Relaxed structures from a DFT study of one impact of a neutral 35 eV Ar atom on GaN(0001), with three Cl for every four top Ga atoms; incident along the normal, aimed at a point 0.1 Å from the highest atom, on a line that passes 0.13 Å from Cl 2.1 Å above the top and 0.40 Å from Ga at the top

They can include metastable forms, forms that only their symmetry keeps from distorting, and reference structures, such as a clean host or a free molecule. Many lattices were held, and may come from another functional. Learned potentials proposed many of the starting structures, and made any amorphous part.

A slab after an impact (9 Cl, 72 Ga, 9 H and 72 N atoms), relaxed in r2SCAN with the first 33 atoms held:
162
Lattice="-5.5028 9.5311 0 -11.0056 0 0 0 0 30.7" pbc="T T F"
H -9.177 0.01 2
H -11.912 1.589 2
H -9.177 3.168 2
H -3.674 3.187 2
H -6.409 4.766 2
H -3.674 6.345 2
H -9.177 6.364 2
H -11.912 7.943 2
H -9.177 9.522 2
N -3.667 0.003 3.02
N -6.42 1.589 2.954
N -0.921 1.589 3.02
N -9.17 3.18 3.02
N -3.667 3.174 3.02
N -11.923 4.766 2.954
N -6.423 4.766 3.02
N -14.672 6.357 3.02
N -9.17 6.351 3.02
N -11.926 7.943 3.02
N -6.42 7.943 2.954
N -14.672 9.528 3.02
Ga -7.298 0.068 3.603
Ga -10.088 1.589 3.639
Ga -4.665 1.589 3.603
Ga -7.298 3.109 3.603
Ga -12.8 3.245 3.603
Ga -10.167 4.766 3.603
Ga -4.586 4.766 3.639
Ga -12.8 6.286 3.603
Ga -7.298 6.422 3.603
Ga -10.088 7.943 3.639
Ga -4.665 7.943 3.603
Ga -7.298 9.463 3.603
N -1.839 0.007 5.565
N -10.09 1.589 5.564
N -4.578 1.589 5.565
N -7.342 3.185 5.565
N -1.839 3.171 5.565
N -10.081 4.766 5.565
N -4.587 4.766 5.565
N -7.342 6.347 5.565
N -12.845 6.361 5.565
N -15.584 7.943 5.565
N -10.089 7.943 5.565
N -12.845 9.524 5.566
Ga -3.665 0.008 6.224
Ga -6.42 1.589 6.196
Ga -0.927 1.589 6.225
Ga -9.168 3.185 6.225
Ga -3.665 3.17 6.225
Ga -11.923 4.766 6.199
Ga -6.429 4.766 6.226
Ga -9.167 6.346 6.226
Ga -14.671 6.362 6.225
Ga -11.932 7.942 6.224
Ga -6.421 7.943 6.198
Ga -14.672 9.524 6.224
N -9.174 0.003 8.177
N -3.668 -0.001 8.177
N -6.418 1.59 8.164
N -0.918 1.59 8.176
N -9.172 3.177 8.176
N -3.668 3.18 8.176
N -11.921 4.765 8.166
N -6.419 4.767 8.177
N -9.171 6.354 8.178
N -3.669 6.353 8.176
N -11.922 7.941 8.177
N -6.42 7.943 8.165
Ga -7.336 0.003 8.816
Ga -10.091 1.591 8.827
Ga -4.585 1.59 8.822
Ga -12.838 3.18 8.828
Ga -7.337 3.176 8.822
Ga -10.091 4.766 8.827
Ga -4.586 4.766 8.828
Ga -12.839 6.349 8.825
Ga -7.336 6.356 8.826
Ga -10.087 7.942 8.825
Ga -4.588 7.942 8.822
Ga -7.335 9.529 8.825
N -7.336 0 10.766
N -1.832 0 10.779
N -10.095 1.596 10.78
N -4.575 1.593 10.777
N -12.836 3.179 10.786
N -7.337 3.179 10.773
N -10.087 4.767 10.783
N -4.585 4.769 10.781
N -12.841 6.343 10.78
N -7.336 6.355 10.786
N -10.087 7.942 10.776
N -4.586 7.942 10.775
Ga -9.174 0.005 11.404
Ga -6.414 1.589 11.402
Ga -0.923 1.588 11.442
Ga -9.169 3.181 11.43
Ga -3.663 3.188 11.435
Ga -11.916 4.762 11.448
Ga -6.417 4.764 11.428
Ga -9.173 6.354 11.433
Ga -3.67 6.355 11.433
Ga -11.925 7.937 11.405
Ga -6.417 7.946 11.432
Ga -9.168 9.529 11.423
N -6.392 1.587 13.349
N -9.175 0.033 13.352
N -0.935 1.584 13.396
N -9.158 3.188 13.381
N -3.659 3.209 13.389
N -11.901 4.757 13.402
N -6.417 4.76 13.381
N -14.679 6.367 13.385
N -9.175 6.364 13.387
N -11.936 7.928 13.354
N -6.407 7.953 13.386
N -9.168 9.524 13.376
Ga -7.334 0.003 13.961
Ga -10.1 1.614 14.027
Ga -4.555 1.6 14.008
Ga -7.321 3.158 14.019
Ga -12.845 6.338 14.034
Ga -7.331 6.358 14.009
Ga -10.113 7.948 14.021
Ga -15.57 7.977 14.022
Ga -12.836 3.181 14.061
Ga -10.067 4.768 14.065
Ga -4.589 4.786 14.057
Ga -7.345 9.522 14.06
N -7.329 0.008 15.909
N -4.494 1.619 15.947
N -7.323 6.363 15.944
N -10.133 1.67 15.965
N -7.267 3.1 15.974
N -12.83 3.189 16.022
N -10.001 4.777 16.045
N -4.61 4.839 16.033
N -12.866 6.284 15.973
N -10.186 7.942 15.975
N -15.542 8.053 15.976
N -7.373 9.481 16.04
Ga -9.133 0.125 16.585
Ga -6.327 1.517 16.573
Ga -6.458 4.763 16.623
Ga -9.135 6.424 16.622
Ga -12.026 7.922 16.592
Ga -6.383 7.916 16.623
Ga -0.947 1.579 16.663
Ga -9.074 3.17 16.712
Ga -3.657 3.235 16.658
Ga -11.87 4.753 16.667
Ga -14.698 6.448 16.707
Ga -9.236 9.489 16.694
Cl -5.412 0.58 18.501
Cl -8.742 1.354 18.51
Cl -7.706 4.458 18.543
Cl -5.455 6.953 18.531
Cl -13.256 7.639 18.525
Cl -8.763 7.636 18.546
Cl -1.145 1.197 18.8
Cl -3.861 3.601 18.799
Cl -11.446 4.739 18.811
